Relaxed structures from a DFT study of S on O's site near the interface of amorphous HfO2 on monolayer MoS2

They can include metastable forms and reference structures, such as a clean host or a free molecule. Learned potentials proposed many of the starting structures, and made any amorphous part.

A periodic cell (H8Hf46Mo16O95S33, charge +2), relaxed in r2SCAN+rVV10:
198
Lattice="12.6898 0 0 0 10.9897 0 0 0 19.6023" pbc="T T T"
S 1.106 0.977 1.489
S 4.291 0.97 1.473
S 7.48 0.983 1.492
S 10.648 0.99 1.542
S 2.693 3.718 1.497
S 5.882 3.731 1.476
S 9.074 3.746 1.514
S 12.23 3.738 1.497
S 1.118 6.483 1.497
S 4.27 6.479 1.508
S 7.486 6.493 1.526
S 10.647 6.494 1.515
S 2.711 9.214 1.49
S 5.888 9.203 1.532
S 12.23 9.235 1.511
S 9.053 9.238 1.58
Mo 2.697 0.057 3.034
Mo 5.878 0.064 3.05
Mo 4.293 2.806 3.036
Mo 7.467 2.821 3.045
Mo 5.879 5.558 3.041
Mo 9.048 0.089 3.091
Mo 12.238 0.065 3.078
Mo 1.124 2.808 3.059
Mo 10.655 2.839 3.075
Mo 2.702 5.553 3.05
Mo 9.061 5.574 3.077
Mo 12.237 5.571 3.059
Mo 1.13 8.307 3.059
Mo 4.29 8.306 3.071
Mo 7.455 8.304 3.104
Mo 10.662 8.312 3.082
S 1.131 0.975 4.612
S 4.269 0.964 4.57
S 7.445 1 4.616
S 10.648 1.012 4.638
S 2.724 3.727 4.608
S 5.874 3.73 4.59
S 9.048 3.739 4.622
S 12.25 3.756 4.61
S 1.138 6.476 4.618
S 4.295 6.455 4.603
S 7.452 6.46 4.635
S 10.654 6.478 4.632
S 2.707 9.227 4.619
S 5.863 9.234 4.643
S 9.057 9.22 4.629
S 12.253 9.222 4.618
H 8.989 10.146 6.65
H 11.403 7.41 6.949
O 2.312 2.034 7.13
H 9.201 3.451 7.106
O 12.074 10.712 7.246
O 9.248 10.763 7.348
S 5.243 1.898 7.385
O 12.081 2.649 7.368
H 6.408 5.416 7.356
O 12.249 7.546 7.397
Hf 10.842 1.176 7.468
O 3.516 6.894 7.552
O 1.767 4.908 7.675
O 5.434 3.552 7.798
O 9.142 2.953 7.942
O 4.417 10.117 7.924
O 5.975 6.041 7.952
O 1.957 9.866 7.964
Hf 3.8 5.014 8.239
Hf 2.931 0.616 8.334
Hf 1.08 3.014 8.292
O 11.237 5.058 8.418
O 7.658 8.87 8.443
Hf 12.687 9.328 8.449
Hf 0.277 5.96 8.633
Hf 3.293 8.392 8.692
Hf 7.128 2.662 8.831
Hf 6.099 10.038 8.922
O 1.369 7.667 9.133
O 7.489 0.632 9.181
O 1.116 1.295 9.333
Hf 7.23 6.941 9.323
O 10.526 0.74 9.386
O 3.155 3.38 9.431
O 9.199 6.529 9.357
O 10.79 8.909 9.412
Hf 9.169 10.077 9.38
Hf 9.771 4.516 9.623
O 7.574 4.627 9.562
O 5.372 8.171 9.567
O 0.825 4.351 10.045
O 3.704 5.789 10.067
O 3.221 0.29 10.322
O 0.518 9.83 10.365
O 6.047 2.628 10.486
O 12.259 6.655 10.47
O 11.215 3.302 10.616
O 8.585 2.658 10.684
O 3.143 8.405 10.832
O 8.491 8.606 10.84
O 5.845 10.639 10.78
Hf 10.275 7.454 10.963
O 6.563 6.369 11.149
Hf 1.215 0.641 11.224
Hf 10.374 1.633 11.243
Hf 0.923 8.053 11.247
O 8.891 0.022 11.271
Hf 2.828 4.137 11.299
O 10.317 5.449 11.391
Hf 4.63 7.023 11.423
Hf 7.107 1.119 11.471
Hf 6.817 4.278 11.585
Hf 12.274 4.815 11.702
Hf 4.079 10.297 11.871
O 1.573 5.692 11.97
O 1.846 2.442 12.066
O 11.687 8.4 12.119
O 12.084 0.87 12.158
O 4.865 4.551 12.154
O 5.313 8.715 12.471
O 2.14 10.401 12.524
Hf 8.33 9.415 12.766
O 4.714 0.782 12.955
O 6.931 2.592 12.972
O 8.232 4.806 12.987
O 9.357 7.522 12.988
O 1.549 8.058 13.09
O 7.244 0.032 13.233
O 9.829 1.853 13.191
O 3.805 6.742 13.258
O 12.398 3.707 13.38
O 10.024 9.977 13.496
O 2.829 4.196 13.625
O 12.245 6.279 13.634
Hf 1.84 6.229 14.033
Hf 11.229 0.528 14.117
Hf 11.126 8.098 14.081
Hf 1.422 2.748 14.161
O 6.071 6.121 14.184
Hf 8.606 3.169 14.269
Hf 8.12 6.425 14.387
Hf 5.143 7.969 14.377
O 7.28 8.459 14.401
Hf 1.662 9.617 14.431
Hf 5.957 1.025 14.479
Hf 4.658 4.661 14.458
O 12.309 9.775 14.536
O 1.817 0.705 14.681
O 3.618 9.253 14.85
O 4.839 2.663 15.094
O 10.059 6.307 15.127
Hf 11.629 4.925 15.187
O 12.522 1.898 15.335
O 0.996 4.708 15.332
O 10.26 3.402 15.422
O 1.409 7.691 15.412
O 7.582 1.943 15.499
O 7.872 4.673 15.485
O 3.437 5.911 15.539
O 5.765 10.396 15.616
O 10.236 0.7 15.778
O 10.013 8.849 15.841
O 2.34 2.764 16.114
O 12.042 6.7 16.411
O 5.313 7.944 16.401
O 7.925 7.072 16.461
O 5.344 4.65 16.585
Hf 7.158 9.038 16.629
Hf 1.351 0.877 16.729
O 1.694 9.83 16.664
Hf 3.953 9.663 16.872
Hf 11.296 2.233 17.032
Hf 4.301 2.629 17.084
Hf 10.219 7.253 17.106
O 8.152 10.694 17.093
O 11.89 4.231 17.158
O 3.41 0.686 17.285
Hf 1.291 4.143 17.309
Hf 7.261 5.216 17.318
Hf 0.872 7.88 17.278
Hf 10.322 10.333 17.313
O 12.128 0.273 17.392
Hf 7.817 1.707 17.478
Hf 3.86 6.137 17.492
O 3.121 8.066 17.815
O 5.865 1.687 17.859
O 1.672 6.079 17.875
O 11.635 8.613 17.931
O 0.612 2.364 18.01
O 7.864 3.578 18.129
O 3.317 4.152 18.072
O 5.719 9.678 18.13
O 9.805 1.432 18.168
O 9.229 5.782 18.205
O 8.969 8.673 18.193
H 5.882 10.582 18.449
O 5.753 6.228 18.508
H 9.609 5.009 18.638
H 5.933 6.974 19.093
H 8.876 8.635 19.157

A periodic cell (H8Hf46Mo16O95S33, charge +2), relaxed in r2SCAN+rVV10:
198
Lattice="12.6898 0 0 0 10.9897 0 0 0 19.6023" pbc="T T T"
S 11.199 6.707 1.45
S 1.689 1.231 1.529
S 7.968 1.233 1.464
S 11.206 1.234 1.475
S 0.117 3.971 1.497
S 6.377 3.989 1.53
S 9.598 3.968 1.463
S 1.697 6.72 1.534
S 7.967 6.722 1.491
S 0.124 9.469 1.472
S 3.27 9.486 1.549
S 6.399 9.476 1.542
S 9.603 9.476 1.47
S 4.818 1.243 1.566
S 3.262 3.98 1.59
S 4.801 6.749 1.609
Mo 0.079 0.301 3.05
Mo 9.592 0.323 2.999
Mo 8.007 3.07 3.025
Mo 11.188 3.069 3.034
Mo 0.083 5.805 3.048
Mo 9.59 5.81 3.008
Mo 11.204 8.547 2.999
Mo 8.01 8.553 3.045
Mo 3.245 0.312 3.12
Mo 6.428 0.318 3.087
Mo 1.663 3.055 3.106
Mo 4.841 3.066 3.137
Mo 3.242 5.81 3.143
Mo 6.422 5.814 3.097
Mo 1.673 8.553 3.079
Mo 4.837 8.571 3.132
S 9.623 9.464 4.542
S 1.619 1.206 4.634
S 8.05 1.248 4.573
S 11.144 1.229 4.583
S 0.053 3.989 4.616
S 6.466 3.979 4.647
S 9.596 3.989 4.579
S 8.041 6.731 4.606
S 11.16 6.723 4.554
S 0.064 9.453 4.59
S 4.854 1.218 4.679
S 3.242 3.973 4.702
S 1.629 6.73 4.656
S 4.853 6.728 4.682
S 3.231 9.466 4.674
S 6.463 9.473 4.651
H 8.813 10.126 6.631
H 11.138 7.286 7.015
H 9.02 3.519 7.168
S 6.333 0.869 7.294
O 2.432 1.926 7.323
H 6.205 5.561 7.252
O 11.918 10.616 7.309
O 9.166 10.695 7.323
O 12.025 2.55 7.374
O 12 7.416 7.43
Hf 10.734 1.121 7.477
O 6.719 6.344 7.494
O 3.575 6.602 7.521
O 1.516 4.724 7.626
O 5.311 3.939 7.835
O 1.708 9.543 7.856
O 8.873 3.001 7.98
O 4.105 9.825 7.962
Hf 3.534 4.739 8.242
Hf 2.623 0.268 8.322
Hf 0.996 2.851 8.381
O 10.979 4.922 8.354
O 7.547 8.872 8.442
Hf 12.478 9.166 8.465
Hf 0.033 5.77 8.6
Hf 6.744 2.937 8.718
Hf 3.131 8.086 8.653
O 7.228 0.706 8.836
Hf 5.873 9.877 8.822
O 1.224 7.417 9.111
O 0.866 1.043 9.29
Hf 7.18 6.919 9.282
O 10.322 0.72 9.38
O 9.142 6.492 9.393
Hf 9.017 10.023 9.355
O 5.238 7.995 9.515
O 10.615 8.873 9.456
O 2.901 3.258 9.571
Hf 9.572 4.462 9.63
O 7.397 4.678 9.607
O 0.549 4.221 10.006
O 3.542 5.68 10.07
O 3.04 0.197 10.27
O 5.808 2.645 10.44
O 12.053 6.542 10.435
O 0.42 9.651 10.368
O 10.975 3.22 10.625
O 5.692 10.589 10.637
O 8.319 2.679 10.81
O 3.009 8.311 10.787
O 8.354 8.563 10.848
Hf 10.114 7.383 11.007
O 8.525 0.044 11.135
Hf 1.006 0.53 11.237
Hf 10.086 1.585 11.247
O 6.434 6.315 11.181
Hf 0.794 7.861 11.222
Hf 2.712 4.079 11.389
O 10.142 5.373 11.446
Hf 4.511 6.921 11.384
Hf 6.766 1.14 11.513
Hf 6.696 4.263 11.616
Hf 12.07 4.708 11.692
Hf 3.935 10.219 11.796
O 1.381 5.609 11.952
O 11.864 0.787 12.112
O 1.653 2.346 12.076
O 11.571 8.286 12.129
O 4.707 4.484 12.183
O 5.163 8.665 12.443
O 2.042 10.371 12.526
Hf 8.12 9.37 12.747
O 4.735 0.751 12.767
O 6.706 2.592 13.03
O 8.097 4.754 13.021
O 9.184 7.476 13.007
O 1.417 7.997 13.067
O 9.641 1.781 13.214
O 3.643 6.669 13.224
O 7.124 0.024 13.259
O 12.213 3.636 13.391
O 9.848 9.93 13.405
O 2.654 4.12 13.635
O 12.098 6.22 13.668
Hf 1.666 6.167 14.032
Hf 11.043 0.459 14.103
Hf 10.962 8.03 14.071
Hf 1.236 2.671 14.167
O 5.907 6.048 14.187
Hf 8.433 3.105 14.289
Hf 4.96 7.892 14.347
Hf 7.954 6.372 14.398
O 7.096 8.406 14.391
Hf 1.499 9.549 14.414
Hf 5.793 0.968 14.492
Hf 4.503 4.58 14.457
O 12.141 9.712 14.506
O 1.649 0.634 14.68
O 3.454 9.192 14.839
O 4.62 2.558 15.079
O 9.896 6.242 15.133
Hf 11.46 4.857 15.198
O 12.344 1.819 15.33
O 0.828 4.637 15.341
O 10.086 3.33 15.436
O 1.234 7.626 15.403
O 7.391 1.874 15.516
O 7.704 4.609 15.493
O 3.276 5.849 15.517
O 5.579 10.352 15.632
O 10.06 0.617 15.773
O 9.844 8.789 15.832
O 2.151 2.685 16.125
O 11.876 6.622 16.434
O 5.133 7.875 16.373
O 7.747 7.002 16.46
O 5.176 4.549 16.562
Hf 6.974 8.96 16.628
Hf 1.176 0.799 16.73
O 1.528 9.754 16.652
Hf 3.779 9.588 16.868
Hf 11.12 2.151 17.031
Hf 4.119 2.552 17.084
Hf 10.053 7.194 17.101
O 7.969 10.616 17.091
O 11.713 4.151 17.165
O 3.237 0.609 17.295
Hf 1.107 4.065 17.321
Hf 7.108 5.132 17.321
Hf 0.698 7.81 17.279
Hf 10.147 10.265 17.331
O 11.959 0.189 17.376
Hf 7.644 1.622 17.499
Hf 3.682 6.061 17.468
O 2.949 7.987 17.811
O 5.695 1.645 17.874
O 1.498 6.006 17.868
O 11.461 8.551 17.934
O 0.426 2.277 18.014
O 7.754 3.5 18.116
O 3.138 4.081 18.063
O 5.535 9.553 18.142
O 9.647 1.319 18.176
O 9.072 5.721 18.198
O 8.778 8.597 18.202
O 5.579 6.124 18.477
H 5.711 10.425 18.529
H 9.46 4.954 18.637
H 5.734 6.835 19.11
H 8.674 8.472 19.153

A periodic cell (H8Hf46Mo16O95S33, charge +1, net moment 1 μB), relaxed in r2SCAN+rVV10:
198
Lattice="12.6898 0 0 0 10.9897 0 0 0 19.6023" pbc="T T T"
S 11.102 6.83 1.449
S 1.587 1.356 1.514
S 4.723 1.367 1.534
S 7.887 1.355 1.462
S 11.11 1.359 1.481
S 0.014 4.092 1.494
S 6.298 4.109 1.512
S 9.51 4.086 1.471
S 1.595 6.843 1.516
S 7.887 6.846 1.481
S 0.023 9.597 1.464
S 3.174 9.607 1.522
S 6.316 9.601 1.524
S 9.515 9.61 1.462
S 3.162 4.107 1.566
S 4.712 6.871 1.575
Mo 9.501 0.441 3.006
Mo 12.676 0.426 3.045
Mo 7.915 3.191 3.024
Mo 11.096 3.189 3.042
Mo 9.498 5.932 3.009
Mo 12.679 5.929 3.042
Mo 7.926 8.681 3.034
Mo 11.106 8.675 2.995
Mo 3.147 0.436 3.091
Mo 6.331 0.442 3.066
Mo 1.57 3.18 3.093
Mo 4.748 3.193 3.106
Mo 3.151 5.936 3.117
Mo 6.329 5.94 3.075
Mo 1.579 8.676 3.059
Mo 4.746 8.694 3.101
S 1.532 1.333 4.622
S 4.751 1.345 4.632
S 11.056 1.345 4.589
S 7.944 1.363 4.57
S 6.364 4.109 4.629
S 9.501 4.111 4.584
S 12.657 4.114 4.615
S 1.545 6.855 4.639
S 7.942 6.859 4.595
S 11.067 6.851 4.552
S 3.143 9.589 4.648
S 6.367 9.596 4.627
S 9.531 9.586 4.555
S 12.667 9.573 4.58
S 3.155 4.1 4.677
S 4.761 6.855 4.658
H 8.216 10.951 6.935
H 11.129 7.292 7.034
S 5.923 0.964 7.093
H 9.08 3.485 7.182
O 2.437 1.94 7.304
H 6.239 5.507 7.316
O 11.827 10.598 7.283
O 9.096 10.832 7.317
O 12.033 2.574 7.357
O 12.008 7.419 7.413
Hf 10.717 1.163 7.525
O 6.719 6.33 7.497
O 1.548 4.729 7.628
O 3.607 6.586 7.583
O 5.342 3.914 7.869
O 1.714 9.595 7.856
O 8.939 2.915 7.959
O 4.126 9.835 8.006
Hf 2.665 0.3 8.334
Hf 3.567 4.71 8.281
Hf 1 2.86 8.373
O 10.979 4.941 8.361
Hf 12.469 9.181 8.436
O 7.533 8.91 8.48
Hf 0.052 5.774 8.6
Hf 3.154 8.117 8.65
Hf 6.777 2.802 8.672
Hf 5.922 10.022 8.834
O 1.234 7.436 9.091
O 7.346 0.646 9.219
O 0.874 1.046 9.273
Hf 7.176 6.937 9.276
O 10.414 0.707 9.431
O 9.128 6.474 9.416
O 10.613 8.861 9.436
Hf 9.019 10.072 9.385
O 5.254 8.017 9.54
O 2.907 3.219 9.589
O 7.44 4.588 9.574
Hf 9.589 4.439 9.654
O 0.543 4.232 9.965
O 3.603 5.6 10.132
O 3.025 0.195 10.303
O 0.393 9.66 10.343
O 5.878 2.589 10.425
O 12.094 6.548 10.449
O 11.044 3.211 10.631
O 5.635 10.591 10.707
O 2.998 8.292 10.769
O 8.436 2.663 10.851
O 8.362 8.553 10.862
Hf 10.136 7.375 10.99
Hf 1.031 0.517 11.22
O 6.434 6.243 11.15
Hf 0.808 7.898 11.208
Hf 10.195 1.574 11.296
Hf 4.548 6.956 11.338
O 8.741 10.963 11.272
Hf 6.946 1.067 11.378
Hf 2.804 4.027 11.432
O 10.181 5.362 11.438
Hf 6.736 4.181 11.584
Hf 12.118 4.696 11.692
Hf 3.921 10.197 11.84
O 1.421 5.513 11.966
O 1.675 2.315 12.082
O 11.582 8.278 12.146
O 11.923 0.754 12.18
O 4.772 4.304 12.249
O 5.15 8.632 12.47
O 1.97 10.274 12.498
Hf 8.167 9.323 12.765
O 4.476 0.663 12.979
O 6.779 2.462 12.98
O 8.111 4.692 13.021
O 9.208 7.422 13.005
O 1.444 7.919 13.061
O 7.028 10.903 13.145
O 3.681 6.581 13.171
O 9.701 1.729 13.262
O 12.231 3.594 13.394
O 9.869 9.866 13.503
O 2.685 4.058 13.667
O 12.118 6.169 13.66
Hf 1.703 6.105 14.02
Hf 11.08 0.393 14.144
Hf 10.981 7.972 14.085
Hf 1.25 2.615 14.161
O 5.938 5.991 14.19
Hf 8.453 3.041 14.284
Hf 4.965 7.808 14.343
Hf 5.803 0.906 14.433
Hf 4.545 4.514 14.45
Hf 7.977 6.312 14.392
O 7.113 8.347 14.391
Hf 1.516 9.484 14.408
O 12.165 9.635 14.555
O 1.644 0.569 14.676
O 3.471 9.127 14.84
O 4.693 2.528 15.103
O 9.917 6.189 15.137
Hf 11.485 4.802 15.192
O 0.855 4.589 15.341
O 12.365 1.777 15.352
O 1.267 7.566 15.399
O 7.427 1.805 15.506
O 10.103 3.286 15.455
O 7.723 4.551 15.495
O 3.333 5.839 15.493
O 5.623 10.314 15.637
O 10.087 0.568 15.811
O 9.848 8.737 15.869
O 2.18 2.623 16.117
O 11.9 6.582 16.419
O 5.165 7.827 16.369
O 7.77 6.949 16.461
O 5.203 4.521 16.581
Hf 7.005 8.915 16.604
Hf 1.199 0.745 16.729
O 1.556 9.701 16.657
Hf 3.813 9.54 16.857
Hf 11.142 2.108 17.048
Hf 4.154 2.493 17.081
Hf 10.078 7.139 17.111
O 7.997 10.559 17.134
O 11.744 4.109 17.169
O 3.265 0.557 17.292
Hf 1.14 4.011 17.312
Hf 7.126 5.087 17.32
Hf 0.731 7.759 17.269
O 11.986 0.143 17.403
Hf 10.171 10.211 17.364
Hf 7.67 1.575 17.485
Hf 3.718 6.015 17.456
O 2.983 7.939 17.808
O 5.726 1.599 17.89
O 1.534 5.954 17.861
O 11.499 8.494 17.944
O 0.459 2.233 18.02
O 7.772 3.454 18.117
O 3.168 4.027 18.05
O 5.567 9.488 18.137
O 9.667 1.283 18.197
O 9.085 5.681 18.219
O 8.82 8.534 18.228
O 5.602 6.096 18.493
H 5.755 10.358 18.522
H 9.465 4.904 18.648
H 5.762 6.862 19.058
H 8.684 8.358 19.166

A periodic cell (H8Hf46Mo16O95S33, charge +2, net moment 2 μB), relaxed in r2SCAN+rVV10:
198
Lattice="12.6898 0 0 0 10.9897 0 0 0 19.6023" pbc="T T T"
S 1.552 1.353 1.511
S 4.694 1.362 1.526
S 7.863 1.353 1.46
S 11.078 1.357 1.484
S 6.27 4.107 1.508
S 9.479 4.085 1.477
S 12.671 4.091 1.496
S 1.562 6.84 1.519
S 7.86 6.843 1.486
S 11.07 6.83 1.458
S 3.142 9.6 1.522
S 6.288 9.594 1.524
S 9.486 9.606 1.47
S 12.678 9.594 1.47
S 3.129 4.105 1.562
S 4.683 6.862 1.572
Mo 9.471 0.438 3.008
Mo 12.645 0.425 3.045
Mo 7.881 3.187 3.021
Mo 11.065 3.187 3.042
Mo 9.467 5.929 3.013
Mo 12.646 5.927 3.044
Mo 7.895 8.679 3.038
Mo 11.075 8.673 3.002
Mo 3.116 0.435 3.082
Mo 6.301 0.439 3.056
Mo 1.539 3.175 3.088
Mo 4.715 3.187 3.095
Mo 3.122 5.932 3.114
Mo 6.298 5.936 3.072
Mo 1.546 8.673 3.06
Mo 4.715 8.687 3.097
S 1.508 1.332 4.615
S 4.719 1.343 4.622
S 11.03 1.345 4.588
S 7.907 1.359 4.56
S 6.328 4.101 4.62
S 9.469 4.106 4.581
S 12.629 4.108 4.611
S 1.517 6.85 4.635
S 11.039 6.847 4.554
S 7.908 6.854 4.594
S 3.115 9.589 4.638
S 6.333 9.598 4.619
S 9.498 9.587 4.556
S 12.638 9.574 4.578
S 3.127 4.092 4.666
S 4.73 6.85 4.651
H 8.23 10.983 6.958
S 5.992 0.954 7.092
H 11.069 7.276 7.133
H 9.109 3.484 7.199
O 2.447 1.928 7.293
O 12.05 2.571 7.33
H 6.251 5.499 7.33
O 11.836 10.593 7.273
O 9.119 10.835 7.31
O 11.984 7.413 7.412
O 6.735 6.324 7.49
Hf 10.736 1.162 7.554
O 1.563 4.732 7.62
O 3.617 6.587 7.579
O 1.717 9.59 7.835
O 5.35 3.905 7.869
O 8.961 2.905 7.968
O 4.133 9.852 8.001
Hf 2.652 0.295 8.338
Hf 3.58 4.711 8.293
O 10.981 4.94 8.35
Hf 1.009 2.864 8.365
Hf 12.472 9.174 8.434
O 7.546 8.907 8.477
Hf 0.057 5.771 8.598
Hf 3.157 8.124 8.639
Hf 6.793 2.809 8.688
Hf 5.927 10.01 8.842
O 1.239 7.439 9.075
O 7.356 0.644 9.206
O 0.87 1.051 9.269
Hf 7.189 6.934 9.276
O 10.434 0.693 9.447
O 9.141 6.476 9.416
O 10.621 8.856 9.433
Hf 9.028 10.064 9.389
O 5.264 8.021 9.53
O 2.905 3.218 9.586
O 7.452 4.592 9.575
Hf 9.602 4.44 9.656
O 0.53 4.227 9.945
O 3.626 5.589 10.14
O 3.026 0.199 10.304
O 0.403 9.662 10.335
O 5.882 2.591 10.43
O 12.108 6.547 10.448
O 11.046 3.206 10.634
O 5.643 10.591 10.708
O 8.435 2.66 10.848
O 3.005 8.293 10.753
O 8.373 8.551 10.862
Hf 10.148 7.373 10.995
O 6.439 6.244 11.149
Hf 1.033 0.521 11.221
Hf 0.818 7.903 11.204
Hf 10.198 1.573 11.307
Hf 4.555 6.97 11.333
O 8.739 10.964 11.27
Hf 6.947 1.069 11.389
Hf 2.832 4.016 11.445
O 10.194 5.361 11.438
Hf 6.748 4.184 11.594
Hf 12.132 4.69 11.692
Hf 3.927 10.21 11.845
O 1.438 5.492 11.961
O 1.685 2.314 12.084
O 11.595 8.281 12.146
O 11.929 0.754 12.187
O 4.79 4.285 12.266
O 5.149 8.638 12.472
O 1.974 10.276 12.496
Hf 8.178 9.323 12.767
O 4.496 0.681 12.97
O 6.793 2.462 12.988
O 8.124 4.693 13.027
O 9.22 7.423 13.008
O 1.459 7.916 13.054
O 3.694 6.574 13.162
O 7.037 10.902 13.151
O 9.708 1.727 13.27
O 12.241 3.59 13.396
O 9.88 9.867 13.506
O 2.7 4.052 13.674
O 12.131 6.167 13.653
Hf 1.716 6.102 14.014
Hf 10.996 7.97 14.086
Hf 11.09 0.392 14.15
Hf 1.262 2.613 14.164
O 5.95 5.987 14.196
Hf 8.465 3.043 14.293
Hf 4.97 7.802 14.342
Hf 5.815 0.911 14.438
Hf 7.987 6.315 14.396
O 7.119 8.348 14.39
Hf 1.528 9.483 14.406
Hf 4.559 4.509 14.456
O 12.176 9.633 14.562
O 1.656 0.568 14.681
O 3.486 9.134 14.838
O 4.707 2.528 15.118
O 9.927 6.188 15.138
Hf 11.498 4.803 15.188
O 0.868 4.59 15.342
O 12.378 1.776 15.36
O 1.29 7.564 15.394
O 7.436 1.809 15.514
O 10.116 3.287 15.462
O 7.735 4.554 15.505
O 3.35 5.843 15.492
O 5.636 10.327 15.649
O 10.097 0.572 15.82
O 9.853 8.742 15.876
O 2.193 2.623 16.125
O 11.912 6.596 16.401
O 5.178 7.833 16.368
O 7.78 6.954 16.465
O 5.213 4.523 16.599
Hf 7.019 8.925 16.594
Hf 1.208 0.745 16.733
O 1.568 9.701 16.657
Hf 3.825 9.541 16.856
Hf 11.154 2.114 17.052
Hf 4.164 2.49 17.094
Hf 10.089 7.138 17.108
O 11.755 4.118 17.172
O 8.008 10.564 17.155
O 3.274 0.557 17.307
Hf 1.15 4.013 17.312
Hf 7.13 5.095 17.324
Hf 0.743 7.761 17.261
O 11.996 0.145 17.416
Hf 10.182 10.213 17.367
Hf 7.68 1.583 17.491
Hf 3.728 6.015 17.456
O 2.999 7.941 17.816
O 5.738 1.599 17.912
O 1.542 5.957 17.864
O 0.469 2.238 18.029
O 11.512 8.489 17.953
O 7.77 3.464 18.137
O 3.178 4.029 18.063
O 5.583 9.485 18.144
O 9.677 1.296 18.209
O 9.098 5.687 18.231
O 8.836 8.532 18.235
O 5.612 6.134 18.505
H 5.773 10.366 18.504
H 9.481 4.886 18.608
H 5.775 6.982 18.938
H 8.694 8.33 19.166
